Computed values

At the LDA level, Y2NiZn [P4/mmm] shows a formation energy of -0.4 eV/atom.